First-principles data

When the (11-20) surface of GaAlPSb (R3m) (8.2 Å film) is calculated with DFT (LDA), the surface energy is 0.66 J/m².